Simulation summary

| crystal | symmetry | case | theory | remark | result |
|---|---|---|---|---|---|
| tantalum disilicide (TaSi2) | P6222, hexagonal | Sn solute, rich limits from the elemental reference phases or the onset of spontaneous vacancy formation, neglecting secondary compound phases | PBEsol on r²SCAN geometries | the same calculation in r2SCAN missed its lab check | Ta-rich equilibrium activation enthalpy of diffusion via V_Si, with its most stable site as the zero of energy 2.03 eV; Q (V_Si mechanism, equilibrium, Si-rich, from the most stable site) 2.90 eV |
| TiSi | Pnma | dissolved Zn, rich limits set by the pure elements or spontaneous vacancies, ignoring other compounds | DFT (r2SCAN) | this method missed its lab check | Ti-rich equilibrium activation enthalpy of diffusion via V_Si, with its most stable site as the zero of energy 4.26 eV; Q (V_Si mechanism, equilibrium, Si-rich, from the most stable site) 5.87 eV |
| niobium disilicide (NbSi2) | P6222, hexagonal | Ni solute, rich limits from the elemental reference phases or the onset of spontaneous vacancy formation, neglecting secondary compound phases | optB86b-vdW on r²SCAN geometries | the same calculation in r2SCAN missed its lab check | Nb-rich equilibrium activation enthalpy of diffusion via V_Si, with its most stable site as the zero of energy 2.42 eV; Q (V_Si mechanism, equilibrium, Si-rich, from the most stable site) 3.37 eV |
| TiSi2 | Cmcm | dissolved Li, rich limits set by the pure elements or spontaneous vacancies, ignoring other compounds | PBEsol on r²SCAN geometries | the same calculation in r2SCAN missed its lab check | Ti-rich equilibrium activation enthalpy of diffusion via V_Si, with its most stable site as the zero of energy 0.95 eV; Q (V_Si mechanism, equilibrium, Si-rich, from the most stable site) 2.07 eV |